compound, symmetry, system, functional, remark, result
YIn2AlO6, R3, -, SCAN, -, hole eff. mass (directional harmonic avg.) 2.019 mₑ
O8SiTi3, P2/m, -2.4% biaxial strain in the (001) plane, DFT (PBE), doubtful, electron effective mass m* 1.01 mₑ